Simulation summary

silicon carbide (SiC) (P6<sub>3</sub>mc), Bi occupying the Si lattice site at a (4,4)-type quadruple Shockley fault lying in the (0001) plane, 4H, Zhdanov sequence towards the Si face, q = +1 | HSE06 on r²SCAN geometries (VASP) (remark: not checked against measurements; uncertain by about 0.01 eV from the potential step across the fault) | segregation energy (on the site nearest the fault plane, negative if bound, from the bulk's hexagonal site, from the side of the polar fault on which the guest's energy is lower) 0.127 eV
Ru (P63/mmc), Y on Ru's site at the coherent twin boundary on (10-11) | DFT-r2SCAN (remark: not checked against measurements) | ΔE<sub>seg</sub> (smaller-volume site in the fault plane, negative = segregation favored) 0.334 eV | ΔE<sub>seg</sub> (most favorable site near the fault, negative = segregation favored) -0.744 eV